First-principles data

* Ti₅Hf₅Ge₆ (space group Amm2): SG4 DOS near E_F (about ±0.4 eV) 0.617 states/eV per atom
* Sc₃As₂S(010) slab (space group Immm), d_slab = 5.3 Å: HSE06 DOS near E_F (about ±0.2 eV) 0.292 states/eV per atom